| Compound | Space group | System | Theory | Remark | Static dielectric constant | experiment |
|---|---|---|---|---|---|---|
| CaB₂SiO₆ | #148 | - | GGA-PBEsol | - | 8.9 | - |
| K5AgO2Po | P4/mmm | - | r²SCAN | - | 6.8 | - |
| InAlGa₂P₄ | #25 | - | r²SCAN | - | 11.3 | - |
| RbKS5 | Cm | - | r²SCAN | - | 5.5 | - |
| NaH₂N | #59 | - | r²SCAN | - | 18.6 | - |
| Al6PAs5 | P3m1 | - | GGA-PBEsol | doubtful: two programs disagree under PBEsol | 11.4 | - |
| Lu2Hf2O7 | C2/m | - | r²SCAN+D3(BJ)-ATM | - | 9.7 | - |
| CsCdTlCl₆ | #149 | +1.5% biaxial strain in the (0001) plane | GGA-PBEsol | - | 7.4 | - |
| chalcopyrite LiInSe₂ | - | - | r²SCAN+D3(BJ)-ATM | - | 8.2 | LiInSe2 (orthorhombic, Pna21): static permittivity 8.5 |
| PbCO₂Cl | #12 | +1% biaxial strain in the (010) plane | GGA-PBEsol | - | 31.4 | - |
| Cu₄TiTe₄ | #121 | at 4 GPa | r²SCAN | - | 13.1 | - |
| BaHfP2O8 | C2/m | -0.75% uniaxial strain along [001] | r²SCAN | - | 12.0 | - |
| Mg₂BeHgZn₂Te₆ | #5 | +2.25% shear strain between [100] and [010] | GGA-PBEsol | doubtful | 11.3 | - |
| K₂Na₂HgAs₂ | #166 | - | GGA-PBEsol | doubtful | 9.1 | - |
| BaMgS2O8 | R-3 | - | GGA-PBEsol | - | 8.3 | - |
| tetragonal SrHfO₃ | #140 | +3% biaxial strain in the (100) plane | r²SCAN | - | 47.5 | unstrained SrHfO3 (Pnma): static permittivity 31 (ceramic, at 1 MHz) |